## huntite-type YAl₃(BO₃)₄
r2SCAN results
electron DOS mass mde: 7.2 m₀
conduction-band effective DOS at 300 K: 4.9e+20 per cm³
energy difference between the first and second conduction bands: 0.35 eV
hole effective mass: 40 m₀
density of states effective mass of holes: 23 m₀
hole effective density of states (Nv) at 300 K: 2.7e+21 per cm³

## PmBiPa₂O₈ (space group Pmmm, No. 47)
r2SCAN results
electron DOS mass mde: 1.5 m₀
conduction-band effective DOS at 300 K: 4.5e+19 per cm³
energy difference between the first and second conduction bands: 0.27 eV
hole effective mass: 0.93 m₀
density of states effective mass of holes: 1.1 m₀
hole effective density of states (Nv) at 300 K: 2.8e+19 per cm³

## Li₅OsO₅ (space group C2/m, No. 12)
r2SCAN results
electron DOS mass mde: 7.4 m₀
conduction-band effective DOS at 300 K: 5e+20 per cm³
energy distance to the next-lowest conduction band with the same spin orientation: 0.01 eV
hole effective mass: 6.0 m₀
density of states effective mass of holes: 6.2 m₀
hole effective density of states (Nv) at 300 K: 3.9e+20 per cm³

## Ba₂CdZnSb₂F₂ (space group P4̄m2, No. 115)
r2SCAN+rVV10 results
electron DOS mass mde: 0.36 m₀
conduction-band effective DOS at 300 K: 5.4e+18 per cm³
energy difference between the first and second conduction bands: 1.53 eV
hole effective mass: 0.44 m₀
density of states effective mass of holes: 2.3 m₀
hole effective density of states (Nv) at 300 K: 8.9e+19 per cm³

## Ca₃BrCl₅ (space group Cmmm, No. 65)
r2SCAN+rVV10 results
electron DOS mass mde: 0.93 m₀
conduction-band effective DOS at 300 K: 2.2e+19 per cm³
energy difference between the first and second conduction bands: 0.08 eV
hole effective mass: 5.0 m₀
density of states effective mass of holes: 3.4 m₀
hole effective density of states (Nv) at 300 K: 1.5e+20 per cm³

## C12H2AgBr2N4 (space group P-1)
r2SCAN+rVV10 results
electron DOS mass mde: 3.0 m₀
conduction-band effective DOS at 300 K: 1.3e+20 per cm³
energy difference between the first and second conduction bands: 2.16 eV
hole effective mass: 2.1 m₀
density of states effective mass of holes: 3.7 m₀
hole effective density of states (Nv) at 300 K: 1.8e+20 per cm³

## CaW2O6 (space group C2/m)
r2SCAN+U results
electron DOS mass mde: 3.7 m₀
conduction-band effective DOS at 300 K: 1.8e+20 per cm³
energy distance to the next-lowest conduction band with the same spin orientation: 0.39 eV
energy separation to the opposite-spin conduction band minimum: 0.64 eV
hole effective mass: 5.1 m₀
density of states effective mass of holes: 6.8 m₀

## C₁₁H₁₇N₅O₅ (space group C2, No. 5)
r2SCAN+rVV10 results
electron DOS mass mde: 9.5 m₀
conduction-band effective DOS at 300 K: 7.3e+20 per cm³
energy difference between the first and second conduction bands: 0.12 eV
hole effective mass: 8.1 m₀
density of states effective mass of holes: 6.9 m₀
hole effective density of states (Nv) at 300 K: 4.6e+20 per cm³